formula	symmetry	theory	stiffness coefficient c44 [GPa]	stiffness coefficient c55 [GPa]	stiffness coefficient c66 [GPa]
orthorhombic MgNiGe	Pnma	r2SCAN	34.1	49.7	32.8